Relaxed structures from a DFT study of Al substituting for Hf at the (-111) twin boundary in monoclinic HfO2

They can include metastable forms and reference structures, such as a clean host or a free molecule. Learned potentials proposed many of the starting structures, and made any amorphous part.

A periodic cell (AlHf119O240, charge -1), relaxed in r2SCAN:
360
Lattice="10.2331 -6.5272 0 9.9524 6.5272 0 3.0351 1.2752 31.4417" pbc="T T T"
O 1.608 0.733 0.004
O 8.336 0.734 0.004
O 15.066 0.734 0.004
O 9.969 -2.707 0.234
O 6.466 3.82 0.234
O 13.195 3.82 0.234
O 6.228 -0.549 0.432
O 12.957 -0.548 0.433
O 9.452 5.979 0.433
Hf 9.906 -4.915 0.485
Hf 6.402 1.612 0.483
Hf 13.131 1.612 0.484
Hf 8.236 -1.355 0.696
Hf 14.965 -1.355 0.697
Hf 11.46 5.172 0.698
Hf 11.754 -2.05 1.087
Hf 5.025 -2.05 1.09
Hf 8.249 4.478 1.09
O 6.946 -2.916 1.196
O 13.676 -2.917 1.197
Hf 3.224 1.568 1.209
Hf 9.953 1.569 1.208
Hf 16.681 1.569 1.21
O 10.17 3.611 1.197
O 3.439 -0.592 1.541
O 10.168 -0.591 1.54
O 16.896 -0.591 1.541
O 11.473 -4.066 1.79
O 7.968 2.461 1.791
O 14.697 2.461 1.793
O 8.69 -4.878 2.11
O 5.187 1.647 2.108
O 11.915 1.649 2.109
O 7.963 -0.91 2.752
O 14.692 -0.909 2.753
O 11.186 5.617 2.755
O 5.183 -1.744 3.133
O 11.912 -1.745 3.132
O 8.407 4.783 3.134
O 2.988 1.356 3.378
O 9.717 1.356 3.378
O 16.445 1.356 3.38
Hf 3.169 -0.831 3.665
Hf 9.9 -0.831 3.663
Hf 16.628 -0.831 3.666
O 9.739 -2.87 3.786
O 6.235 3.657 3.786
O 12.964 3.657 3.789
Hf 11.688 -3.787 3.935
Hf 8.185 2.74 3.936
Hf 14.914 2.741 3.94
Hf 8.446 -4.43 4.111
Hf 4.943 2.096 4.107
Hf 11.671 2.097 4.109
O 10.392 -5.317 4.276
O 6.889 1.209 4.276
O 13.618 1.21 4.278
Hf 6.704 -0.825 4.361
Hf 13.432 -0.823 4.361
Hf 9.925 5.705 4.364
O 6.933 -3.014 4.674
O 13.662 -3.014 4.671
O 10.158 3.513 4.672
O 4.711 0.069 4.868
O 11.44 0.07 4.865
O 18.168 0.07 4.871
O 8.625 -0.721 5.253
O 15.354 -0.72 5.255
O 11.848 5.811 5.256
O 11.48 -3.339 5.923
O 7.978 3.192 5.924
O 14.707 3.19 5.929
O 8.677 -4.158 6.295
O 5.175 2.365 6.29
O 11.904 2.369 6.293
O 6.455 -1.052 6.508
O 13.183 -1.05 6.508
O 9.677 5.476 6.511
Hf 6.689 -3.244 6.828
Hf 13.419 -3.246 6.817
Hf 9.918 3.282 6.82
O 2.999 1.247 6.941
O 9.725 1.247 6.927
O 16.454 1.247 6.935
Hf 4.946 0.353 7.066
Hf 11.675 0.357 7.068
Hf 18.399 0.357 7.076
Hf 1.699 -0.308 7.265
Hf 8.429 -0.308 7.26
Hf 15.156 -0.308 7.264
O 3.646 -1.199 7.378
O 10.375 -1.198 7.378
O 17.105 -1.201 7.385
Hf 10.183 -3.231 7.509
Hf 6.682 3.291 7.506
Hf 13.41 3.295 7.514
O 10.423 -5.426 7.814
O 6.922 1.1 7.812
O 13.654 1.102 7.814
O 8.2 -2.321 8.029
O 14.931 -2.327 8.018
O 11.424 4.205 8.028
O 12.122 -3.132 8.39
O 8.621 3.386 8.396
O 15.348 3.393 8.405
O 4.757 0.754 9.066
O 11.472 0.772 9.053
O 18.195 0.774 9.071
O 1.937 -0.028 9.449
O 8.663 -0.026 9.446
O 15.399 -0.034 9.447
O 9.948 -3.459 9.65
O 6.445 3.061 9.649
O 13.162 3.065 9.649
O 13.22 -1.159 10.047
Hf 6.674 0.862 9.968
Hf 13.413 0.881 9.971
Hf 20.116 0.872 9.962
O 9.709 5.367 10.042
O 6.489 -1.166 10.069
Hf 15.164 -2.055 10.215
Hf 8.43 -2.045 10.236
Hf 11.654 4.479 10.232
Hf 11.921 -2.686 10.387
Hf 8.415 3.837 10.391
Hf 15.138 3.813 10.417
O 13.865 -3.62 10.51
O 10.357 2.922 10.533
O 17.102 2.922 10.54
Hf 3.482 0.87 10.657
Hf 10.206 0.878 10.653
Hf 16.908 0.891 10.683
O 17.124 -1.302 10.943
O 13.611 5.212 10.948
O 10.389 -1.308 10.955
O 11.7 -4.741 11.174
O 8.195 1.79 11.191
O 14.924 1.797 11.173
O 12.113 0.966 11.529
O 5.418 0.965 11.572
O 18.869 0.97 11.568
O 14.938 -1.663 12.204
O 8.201 -1.585 12.23
O 11.403 4.928 12.225
O 12.15 -2.422 12.52
O 8.637 4.122 12.541
O 15.35 4.109 12.556
O 3.219 0.626 12.77
O 9.943 0.637 12.788
O 16.661 0.638 12.799
Hf 10.155 -1.519 13.14
Hf 16.895 -1.518 13.105
O 6.445 2.959 13.139
O 13.138 2.963 13.099
Hf 13.371 4.996 13.124
Hf 11.872 -4.455 13.203
O 9.965 -3.555 13.158
Hf 8.357 2.091 13.233
Hf 15.079 2.107 13.365
Hf 5.149 1.406 13.642
Hf 11.887 1.384 13.6
Hf 18.604 1.421 13.621
O 13.827 0.52 13.673
Hf 13.702 -1.566 13.816
Hf 6.963 -1.583 13.855
O 7.152 0.603 13.911
O 20.625 0.592 13.887
Hf 10.194 4.966 13.868
O 16.988 2.799 14.015
O 13.621 -3.807 14.105
O 10.126 2.753 14.118
O 11.768 -0.711 14.34
O 18.484 -0.659 14.349
O 5.035 -0.7 14.36
O 15.612 -1.311 14.646
O 8.87 -1.314 14.716
O 12.107 5.207 14.688
O 14.815 2.739 15.371
O 12.058 2.147 15.477
O 5.31 2.236 15.496
O 18.764 2.154 15.516
O 8.043 3.326 15.735
O 11.588 -3.194 15.805
O 13.747 -1.965 16.027
O 6.825 -1.941 16.035
O 10.157 4.6 16.054
O 10.284 0.347 16.214
O 16.743 0.332 16.25
O 3.497 0.394 16.161
Hf 13.584 -4.061 16.328
Hf 10.131 2.441 16.317
Hf 16.797 2.383 16.318
Al 15.205 -0.794 16.405
Hf 11.82 -1.109 16.508
Hf 18.38 -1.085 16.492
Hf 5.029 -0.944 16.56
Hf 8.45 -0.533 16.699
Hf 11.631 5.981 16.705
O 13.554 0.281 16.763
O 19.881 0.322 16.901
O 6.455 0.393 16.946
Hf 13.455 2.316 16.945
Hf 10.125 -4.12 17.001
Hf 6.633 2.474 16.982
O 13.172 4.56 17.219
O 9.88 -1.923 17.298
O 16.472 -1.917 17.251
O 12.034 -5.02 17.517
O 8.562 1.536 17.49
O 15.384 2.019 17.732
O 4.584 2.527 17.918
O 11.388 2.474 17.883
O 18.099 2.551 17.92
O 8.497 4.882 18.447
O 12.097 -1.575 18.475
O 15.288 4.947 18.505
O 8.129 -0.808 18.839
O 11.363 5.668 18.81
O 14.877 -0.75 18.997
O 6.816 2.648 19.125
O 10.358 -3.875 19.154
O 13.5 2.633 19.179
Hf 10.115 -1.689 19.421
Hf 16.769 -1.655 19.39
Hf 13.331 4.787 19.396
O 3.564 0.335 19.48
O 10.293 0.353 19.499
O 17.065 0.376 19.501
Hf 8.33 1.229 19.647
Hf 15.083 1.249 19.643
Hf 11.86 -5.304 19.66
Hf 4.842 1.904 19.85
Hf 11.575 1.916 19.865
Hf 18.313 1.929 19.856
O 13.118 -3.744 20.043
O 9.607 2.788 20.007
Hf 6.612 -1.713 20.093
Hf 13.369 -1.685 20.094
Hf 9.794 4.818 20.06
O 16.39 2.799 20.155
O 6.371 0.482 20.401
O 13.072 0.484 20.428
O 19.839 0.469 20.382
O 8.621 -2.57 20.645
O 15.319 -2.634 20.645
O 11.787 3.938 20.638
O 11.403 -1.765 20.995
O 18.1 -1.774 20.974
O 14.607 4.751 20.991
O 8.548 0.776 21.65
O 15.275 0.793 21.678
O 22.008 0.757 21.658
O 4.616 1.597 22.036
O 11.334 1.622 22.042
O 18.099 1.607 22.049
O 6.842 -1.484 22.249
O 10.047 5.035 22.228
O 13.583 -1.487 22.253
Hf 6.6 0.697 22.541
Hf 13.333 0.709 22.543
Hf 20.06 0.694 22.538
O 10.309 -3.789 22.642
O 6.792 2.734 22.648
O 13.512 2.746 22.647
Hf 8.351 -2.898 22.805
Hf 15.075 -2.904 22.808
Hf 11.559 3.637 22.804
Hf 11.601 -2.242 22.967
Hf 8.083 4.288 22.957
Hf 14.819 4.28 22.97
O 9.644 -1.35 23.164
O 16.367 -1.352 23.16
Hf 3.108 0.686 23.24
Hf 9.834 0.691 23.236
Hf 16.562 0.695 23.235
O 12.863 5.175 23.169
O 13.107 -3.651 23.547
O 9.594 2.885 23.548
O 16.333 2.882 23.55
O 5.093 -0.234 23.765
O 11.823 -0.228 23.762
O 18.554 -0.237 23.763
O 7.889 0.63 24.135
O 14.619 0.639 24.146
O 21.343 0.629 24.136
O 15.276 -3.383 24.806
O 11.768 3.148 24.803
O 18.504 3.15 24.803
O 11.362 -2.559 25.164
O 7.853 3.968 25.163
O 14.584 3.967 25.163
O 3.345 0.905 25.395
O 10.073 0.907 25.392
O 16.806 0.907 25.397
Hf 13.338 -3.438 25.706
O 6.826 -1.403 25.726
O 13.555 -1.402 25.725
Hf 9.829 3.09 25.704
Hf 16.562 3.087 25.706
O 10.05 5.125 25.726
Hf 11.593 -0.536 25.92
Hf 18.321 -0.537 25.919
Hf 14.817 5.989 25.923
Hf 8.103 0.144 26.112
Hf 14.833 0.145 26.115
Hf 11.326 6.671 26.114
O 6.133 1.021 26.313
O 12.86 1.022 26.316
O 19.591 1.022 26.313
Hf 9.844 -3.457 26.362
Hf 6.339 3.071 26.362
Hf 13.064 3.07 26.36
O 9.62 -1.269 26.637
O 16.347 -1.27 26.639
O 12.843 5.257 26.639
O 11.818 -4.356 26.944
O 8.312 2.171 26.944
O 15.041 2.172 26.945
O 14.609 -3.498 27.324
O 11.103 3.029 27.322
O 17.835 3.029 27.323
O 11.841 -1.215 27.86
O 18.569 -1.215 27.861
O 15.064 5.311 27.862
O 7.891 -0.182 28.259
O 14.62 -0.182 28.262
O 11.116 6.345 28.26
O 10.083 -3.253 28.501
O 6.577 3.275 28.501
O 13.305 3.274 28.5
Hf 9.803 -1.072 28.794
Hf 16.531 -1.071 28.796
Hf 13.026 5.455 28.795
O 3.284 0.995 28.882
O 10.012 0.995 28.881
O 16.741 0.996 28.881
Hf 8.019 1.857 29.073
Hf 14.748 1.857 29.073
Hf 21.477 1.857 29.074
Hf 14.951 -4.079 29.287
Hf 11.446 2.448 29.285
Hf 18.175 2.448 29.286
Hf 13.068 -1.116 29.453
Hf 9.563 5.411 29.453
Hf 16.292 5.41 29.454
O 6.188 0.956 29.606
O 12.916 0.957 29.606
O 19.645 0.957 29.606
O 12.999 -3.276 29.742
O 9.493 3.251 29.741
O 16.223 3.251 29.742
O 8.367 -1.912 30.069
O 15.096 -1.912 30.072
O 11.591 4.614 30.069
O 11.122 -0.915 30.28
O 17.851 -0.915 30.281
O 14.346 5.612 30.281
O 7.528 2.636 31.085
O 14.257 2.636 31.085
O 20.985 2.636 31.086

A periodic cell (AlHf119O240, charge -1), relaxed in r2SCAN:
360
Lattice="10.2331 -6.5272 0 9.9524 6.5272 0 3.0351 1.2752 31.4417" pbc="T T T"
O 1.608 0.731 0.044
O 8.337 0.732 0.043
O 15.066 0.731 0.043
O 9.984 -2.705 0.269
O 6.48 3.822 0.267
O 13.208 3.822 0.268
Hf 9.905 -4.917 0.528
O 6.226 -0.551 0.478
O 12.955 -0.551 0.479
Hf 6.4 1.611 0.528
Hf 13.129 1.611 0.527
O 9.451 5.977 0.48
Hf 8.233 -1.357 0.741
Hf 14.963 -1.357 0.739
Hf 11.458 5.17 0.74
O 6.94 -2.917 1.232
O 13.67 -2.917 1.231
Hf 5.021 -2.045 1.154
Hf 11.75 -2.046 1.153
O 10.165 3.61 1.231
Hf 8.245 4.482 1.153
Hf 3.223 1.567 1.256
Hf 9.951 1.567 1.255
Hf 16.68 1.568 1.255
O 3.432 -0.594 1.592
O 10.16 -0.594 1.591
O 16.89 -0.594 1.59
O 11.471 -4.067 1.838
O 7.965 2.46 1.838
O 14.694 2.461 1.839
O 8.687 -4.873 2.153
O 5.183 1.652 2.154
O 11.912 1.653 2.153
O 7.953 -0.916 2.801
O 14.683 -0.916 2.8
O 11.179 5.61 2.802
O 5.175 -1.747 3.189
O 11.904 -1.748 3.187
O 8.4 4.78 3.188
O 2.984 1.355 3.426
O 9.711 1.356 3.424
O 16.44 1.355 3.425
Hf 3.158 -0.833 3.721
Hf 9.885 -0.833 3.72
Hf 16.616 -0.833 3.719
O 9.733 -2.873 3.838
O 6.228 3.654 3.838
O 12.957 3.655 3.84
Hf 11.681 -3.791 3.992
Hf 8.176 2.736 3.991
Hf 14.906 2.736 3.993
Hf 8.438 -4.434 4.163
Hf 4.934 2.092 4.164
Hf 11.662 2.093 4.161
O 10.385 -5.321 4.322
O 6.88 1.206 4.323
O 13.61 1.206 4.325
Hf 6.694 -0.826 4.421
Hf 13.424 -0.826 4.416
Hf 9.918 5.702 4.419
O 6.924 -3.018 4.726
O 13.652 -3.019 4.726
O 10.148 3.509 4.725
O 4.702 0.066 4.924
O 11.431 0.067 4.916
O 18.16 0.067 4.919
O 8.613 -0.719 5.308
O 15.344 -0.721 5.306
O 11.839 5.811 5.31
O 11.47 -3.345 5.979
O 7.965 3.184 5.978
O 14.697 3.187 5.98
O 8.668 -4.162 6.346
O 5.163 2.361 6.346
O 11.893 2.364 6.345
O 6.443 -1.054 6.566
O 13.172 -1.054 6.56
O 9.667 5.473 6.562
Hf 6.68 -3.249 6.882
Hf 13.405 -3.249 6.88
Hf 9.902 3.278 6.877
O 2.987 1.244 6.998
O 9.712 1.243 6.983
O 16.442 1.242 6.984
Hf 4.931 0.354 7.141
Hf 11.66 0.352 7.126
Hf 18.389 0.354 7.135
Hf 1.686 -0.31 7.325
Hf 8.412 -0.31 7.326
Hf 15.145 -0.313 7.319
O 3.635 -1.203 7.439
O 10.36 -1.203 7.43
O 17.093 -1.205 7.436
Hf 10.172 -3.236 7.569
Hf 6.668 3.287 7.568
Hf 13.399 3.29 7.568
O 10.413 -5.43 7.87
O 6.901 1.096 7.877
O 13.64 1.097 7.868
O 8.189 -2.327 8.086
O 14.917 -2.329 8.078
O 11.412 4.202 8.079
O 8.606 3.381 8.45
O 12.108 -3.133 8.452
O 15.339 3.381 8.457
O 4.728 0.761 9.14
O 11.458 0.765 9.111
O 18.183 0.777 9.121
O 1.921 -0.023 9.512
O 8.645 -0.028 9.501
O 15.383 -0.038 9.499
O 9.933 -3.47 9.708
O 6.429 3.062 9.709
O 13.151 3.064 9.7
Hf 6.639 0.86 10.042
Hf 13.395 0.872 10.024
Hf 20.12 0.874 10.03
O 6.472 -1.171 10.114
O 13.203 -1.164 10.117
O 9.695 5.36 10.085
Hf 15.141 -2.055 10.286
Hf 8.418 -2.049 10.296
Hf 11.637 4.474 10.281
Hf 11.896 -2.704 10.465
Hf 8.399 3.835 10.452
Hf 15.124 3.814 10.467
O 13.85 -3.614 10.575
O 10.341 2.915 10.586
O 17.091 2.916 10.61
Hf 10.183 0.868 10.716
Hf 16.895 0.879 10.727
Hf 3.443 0.886 10.754
O 10.372 -1.311 11.006
O 17.095 -1.311 11.015
O 13.596 5.218 11
O 14.907 1.794 11.23
O 11.681 -4.736 11.271
O 8.175 1.783 11.252
O 18.842 0.907 11.605
O 12.104 0.975 11.587
O 5.395 0.967 11.655
O 14.915 -1.644 12.281
O 8.177 -1.545 12.275
O 11.396 4.928 12.271
O 12.108 -2.404 12.584
O 8.619 4.115 12.585
O 15.342 4.125 12.598
O 9.931 0.625 12.845
O 3.186 0.634 12.859
O 16.643 0.635 12.857
O 9.881 -3.569 13.078
Hf 10.143 -1.545 13.207
Hf 16.871 -1.519 13.18
O 6.428 2.969 13.213
O 13.132 2.978 13.154
Hf 13.372 5.017 13.159
Hf 8.342 2.087 13.295
Hf 11.842 -4.385 13.388
Hf 15.056 2.112 13.398
Hf 11.882 1.377 13.639
Hf 18.59 1.41 13.627
Hf 5.099 1.444 13.733
O 13.832 0.543 13.778
Hf 6.95 -1.562 13.888
Hf 13.686 -1.624 13.898
O 20.592 0.6 13.943
Hf 10.191 4.968 13.901
O 7.145 0.614 14.012
O 13.688 -3.748 14.055
O 10.124 2.758 14.144
O 16.954 2.799 14.068
O 5.023 -0.702 14.416
O 11.777 -0.683 14.372
O 18.493 -0.694 14.379
O 12.121 5.279 14.732
O 8.849 -1.332 14.764
O 15.561 -1.3 14.761
O 11.3 -3.169 15.447
O 12.036 2.223 15.504
O 18.738 2.162 15.52
O 14.814 2.751 15.458
O 5.295 2.287 15.587
O 8.085 3.291 15.766
O 6.825 -1.95 16.079
O 10.198 4.615 16.085
O 13.629 -2.195 16.193
O 16.963 0.327 16.237
O 10.246 0.351 16.211
O 3.577 0.506 16.246
Hf 10.114 2.444 16.34
Hf 16.833 2.392 16.31
Al 13.87 -4.144 16.516
Hf 11.722 -1.234 16.472
Hf 18.484 -1.102 16.539
Hf 5.027 -0.923 16.574
Hf 15.132 -0.596 16.734
Hf 8.434 -0.526 16.721
Hf 11.693 6.08 16.68
O 13.207 0.259 16.786
Hf 10.164 -4.088 16.931
O 19.954 0.359 16.93
O 6.478 0.382 16.992
Hf 13.386 2.334 16.954
Hf 6.662 2.455 17.032
O 13.177 4.585 17.219
O 9.861 -1.949 17.317
O 16.618 -1.947 17.35
O 12.126 -4.83 17.432
O 8.577 1.532 17.556
O 15.284 1.507 17.59
O 11.375 2.51 17.924
O 18.062 2.54 17.926
O 4.663 2.498 17.979
O 12.05 -1.623 18.507
O 8.584 4.878 18.507
O 15.31 4.879 18.504
O 11.407 5.723 18.811
O 8.152 -0.822 18.874
O 14.865 -0.829 18.889
O 10.348 -3.898 19.141
O 13.567 2.622 19.145
O 6.867 2.64 19.202
Hf 10.122 -1.711 19.44
Hf 13.357 4.802 19.399
Hf 16.848 -1.712 19.467
O 3.604 0.333 19.484
O 10.32 0.339 19.535
O 17.053 0.331 19.524
Hf 11.878 -5.287 19.624
Hf 8.366 1.216 19.691
Hf 15.086 1.218 19.688
Hf 18.328 1.9 19.848
Hf 4.877 1.895 19.88
Hf 11.597 1.901 19.873
O 13.145 -3.759 20.073
Hf 6.629 -1.729 20.104
Hf 13.341 -1.728 20.096
O 9.647 2.774 20.071
O 16.366 2.763 20.087
Hf 9.868 4.815 20.09
O 6.391 0.453 20.426
O 13.113 0.464 20.424
O 19.857 0.457 20.392
O 11.836 3.928 20.634
O 8.609 -2.621 20.655
O 15.336 -2.612 20.671
O 11.409 -1.797 21.019
O 18.162 -1.783 21.02
O 14.63 4.733 21.001
O 22.027 0.763 21.646
O 15.296 0.734 21.689
O 8.567 0.751 21.688
O 18.102 1.586 22.049
O 4.639 1.593 22.069
O 11.366 1.597 22.059
O 6.858 -1.512 22.265
O 13.584 -1.509 22.268
O 10.096 5.02 22.26
Hf 20.083 0.68 22.543
Hf 6.62 0.681 22.571
Hf 13.351 0.677 22.569
O 10.319 -3.809 22.67
O 6.816 2.721 22.667
O 13.543 2.719 22.656
Hf 8.366 -2.923 22.828
Hf 15.092 -2.915 22.835
Hf 11.59 3.611 22.828
Hf 11.615 -2.262 23
Hf 8.117 4.266 22.998
Hf 14.84 4.266 22.987
O 9.658 -1.37 23.18
O 16.393 -1.372 23.185
Hf 3.118 0.671 23.246
O 12.887 5.158 23.169
Hf 9.855 0.671 23.266
Hf 16.589 0.67 23.261
O 13.121 -3.666 23.573
O 9.619 2.862 23.573
O 16.348 2.857 23.567
O 5.111 -0.252 23.783
O 11.838 -0.247 23.788
O 18.575 -0.249 23.781
O 21.364 0.604 24.144
O 7.907 0.61 24.163
O 14.636 0.612 24.163
O 15.293 -3.388 24.831
O 11.79 3.14 24.824
O 18.515 3.139 24.828
O 11.374 -2.571 25.19
O 7.872 3.955 25.19
O 14.599 3.953 25.182
O 3.359 0.89 25.41
O 10.091 0.891 25.421
O 16.821 0.89 25.418
Hf 13.354 -3.456 25.734
Hf 9.849 3.073 25.735
Hf 16.577 3.073 25.731
O 6.838 -1.417 25.759
O 13.567 -1.417 25.759
O 10.065 5.11 25.756
Hf 18.338 -0.551 25.949
Hf 14.83 5.976 25.947
Hf 11.608 -0.551 25.955
Hf 8.116 0.132 26.146
Hf 14.847 0.132 26.144
Hf 11.342 6.661 26.135
O 6.147 1.009 26.331
O 12.876 1.01 26.332
O 19.608 1.01 26.325
Hf 9.856 -3.47 26.392
Hf 6.353 3.057 26.394
Hf 13.082 3.058 26.391
O 9.631 -1.281 26.669
O 16.36 -1.281 26.668
O 12.856 5.246 26.663
O 11.832 -4.368 26.968
O 8.326 2.16 26.971
O 15.056 2.16 26.969
O 14.624 -3.522 27.349
O 11.12 3.007 27.347
O 17.847 3.004 27.347
O 11.851 -1.216 27.896
O 18.58 -1.214 27.892
O 15.073 5.313 27.892
O 7.9 -0.186 28.291
O 14.628 -0.186 28.29
O 11.124 6.341 28.283
O 10.096 -3.262 28.526
O 6.592 3.266 28.528
O 13.32 3.266 28.525
Hf 9.813 -1.077 28.828
Hf 16.542 -1.076 28.827
Hf 13.037 5.452 28.824
O 3.288 0.991 28.922
O 10.017 0.991 28.921
O 16.745 0.991 28.922
Hf 8.027 1.852 29.112
Hf 14.755 1.852 29.11
Hf 21.485 1.851 29.109
Hf 14.959 -4.08 29.325
Hf 11.454 2.447 29.323
Hf 18.183 2.447 29.323
Hf 13.078 -1.12 29.492
Hf 9.574 5.407 29.489
Hf 16.3 5.406 29.49
O 6.195 0.953 29.641
O 12.924 0.953 29.641
O 19.654 0.953 29.64
O 12.999 -3.28 29.778
O 9.495 3.247 29.778
O 16.223 3.247 29.778
O 8.373 -1.938 30.074
O 15.102 -1.935 30.076
O 11.597 4.592 30.072
O 11.127 -0.92 30.32
O 17.857 -0.92 30.318
O 14.35 5.608 30.318
O 7.529 2.633 31.128
O 14.257 2.632 31.127
O 20.986 2.632 31.127
